Calculated properties

Task: estimate the RPBE//rev-vdW-DF2 result for Mo(NH)Br2 on Mo/N-terminated β-Mo2N(001) (remark: the same calculation in rev-vdW-DF2 missed its lab check; some starts fell apart, so it may be short-lived).
Answer: reaction energy to form it from solid molybdenum and gaseous HBr, NH3 and H2 -1.98 eV

Q: What does optB88-vdW//rev-vdW-DF2 give for TiI adsorbed on the N/Ti-terminated TiN(100) surface (remark: the same calculation in rev-vdW-DF2 missed its lab check)?
A: The formation energy w.r.t. Ti(s) + HI(g) + H2(g) is -0.81 eV.

Task: estimate the r2SCAN+rVV10//rev-vdW-DF2 result for MoO(C2H5)Cl2_ads on molybdenum (110) (remark: the same calculation in rev-vdW-DF2 missed its lab check).
Answer: formation energy referenced to solid Mo and gas-phase CH4, HCl, H2O and H2 -3.65 eV

Task: estimate the HSE06 result for substitutional zinc (Zn_Hf) near the interface in an amorphous HfO2-on-InGaZn4O7 stack, both layers amorphous (4.7 Å into the amorphous HfO2 from interface 1, at a site bonded to 7 O, Fermi level at the VBM of amorphous InGaZn4O7, against hcp Zn and hcp Hf) (remark: one site in one model; its depth differs with its charge; a hybrid's energy for a metal is a doubtful reference; not checked against measurements).
Answer: formation energy of the -2 charge state 11.90 eV

Q: What does RPBE//rev-vdW-DF2 give for cyclo[CH(SiI2)CHCHCHCH] adsorbed on Si-terminated C49-TiSi2(021) (axes a < c < b) (remark: the same calculation in rev-vdW-DF2 missed its lab check; some starts fell apart, so it may be short-lived)?
A: The formation energy (gas-phase reference states: HI, SiH4, CH4, H2) is 5.84 eV.

Task: estimate the HSE06 (relaxed in HSE06) result for interstitial molecular N2 in amorphous InGaZnO4 (averaged over sites bordering voids, Fermi level at the bottom of the conduction band, N2 gas as reference) (remark: a learned potential made the glass; not checked against measurements; without dispersion).
Answer: energy required to form the defect in charge state 0 1.21 eV

Q: What does HSE06 (relaxed in HSE06) give for one added water molecule (whole or as two hydroxyls) in amorphous In-Zn oxide (In:Zn = 1:3) (at a site beside a void where it rests at charge 0 as two hydroxyls, with O bonded to Zn at 1.96 Å, Zn at 2.08 Å, Zn at 2.48 Å, and O bonded to Zn at 2.07 Å, In at 2.16 Å, Zn at 2.37 Å, Fermi level at the conduction band minimum, against water vapour) (remark: a learned potential made the glass; not checked against measurements, and a related check on crystals missed; without dispersion; one site in one model)?
A: The energy required to form the defect in charge state 0 is -0.76 eV.

Task: estimate the HISS result for O_i defect in amorphous In-Ga-Zn oxide, cation ratio In:Ga:Zn = 3:2:1 (at a site where it rests at charge 0 as a peroxide ion, with O bonded to In at 2.13 Å, In at 2.27 Å, and O bonded to In at 2.23 Å, In at 2.25 Å, In at 2.34 Å, Fermi level at the conduction band minimum, against ½O2) (remark: a learned potential made the glass; not checked against measurements, and a related check on crystals missed; a single hole may be bound too weakly; one site in one model).
Answer: energy required to form the defect in charge state -1 0.07 eV

Task: estimate the rev-vdW-DF2 result for CH3CHI adsorbed on Ru(0001) (remark: this method missed its lab check).
Answer: E_f [CH4(g)/HI(g)/H2(g) reference] 1.88 eV

Task: estimate the HISS result for Cl on O's site in amorphous Ga-Zn oxide (Ga:Zn = 1:5) (at an O site originally bonded to Ga at 1.82 Å, Zn at 1.94 Å, Zn at 2.07 Å, Zn at 2.11 Å, Fermi level at the conduction band minimum, against ½Cl2 and ½O2) (remark: a learned potential made the glass; not checked against measurements; one site in one model; the ion has left its site, so it's more like an interstitial near a neutral vacancy).
Answer: energy required to form the defect in charge state -1 2.25 eV

Task: estimate the rev-vdW-DF2 result for atomic Pt adsorbed on Pt(111) (remark: this method missed its lab check).
Answer: E_f vs. bulk Pt 1.16 eV

Task: estimate the r2SCAN+rVV10//rev-vdW-DF2 result for cyclo[CH2CH2CH2CH2CH2CH](ads) on Al3Ti(110), Al-terminated (remark: the same calculation in rev-vdW-DF2 missed its lab check).
Answer: formation energy with CH4(g) and H2(g) as reference states 4.75 eV